Computed values

- C8H4N2S2 (P21/c, no. 14): r2SCAN+rVV10 enthalpy of formation 0.08 eV/atom
- Nb4Fe5Zn (P4/mmm, no. 123): DFT-r2SCAN total magnetic moment per atom 0.00 Bohr magnetons per atom
- ZnHfN2 (R-3m, no. 166): r2SCAN shifted to the HSE06 gap refractive index at 589 nm (E ⊥ c) 2.69, n (E ∥ c, λ = 589 nm) 2.78
- Bi3InTe4 (Pm): r2SCAN+rVV10 In 5p PDOS per atom integrated over occupied states 1.7, Te 5s PDOS per atom integrated over occupied states 1.8, barycentre of the filled part of the Te 5s band referenced to the Fermi energy -11.30 eV, Te 5p PDOS per atom integrated over occupied states 4.3, barycentre of the filled part of the Te 5p band referenced to the Fermi energy -2.82 eV
- CsCeZnTe3 (Cmcm, no. 63): r2SCAN+rVV10 size of the spin moment per cerium atom with spin-orbit interaction included 1.04 μB
- CrGa3 (P42/mnm): DFT-r2SCAN average QTAIM atomic volume of Cr 12.1 Å^3, average QTAIM atomic volume of Ga 18.2 Å^3
- La2Nb2O5Se2 (I4/mmm): DFT-r2SCAN small-sphere absorption in water over the 400–700 nm range 3.3 μm²/μm³, small-sphere absorption in water over the 700–1350 nm range 18 μm²/μm³
- BaMnBr6 (C2/c): r2SCAN+U+rVV10 Ba 5p PDOS per atom integrated over occupied states 6.0, occupied Ba 5p band center relative to the valence band maximum -11.56 eV, Mn 3d PDOS per atom integrated over occupied states 5.2, occupied Mn 3d band center relative to the valence band maximum -4.04 eV, Br 4p PDOS per atom integrated over occupied states 5.4, occupied Br 4p band center relative to the valence band maximum -1.72 eV